With r²SCAN, we obtain for the diamond-structure Si asymmetric tilt GB (Σ = 3, GB planes (22-1) and (001), tilt axis [1-10]) a nearest-neighbor Si-Si distance of 2.31 angstrom.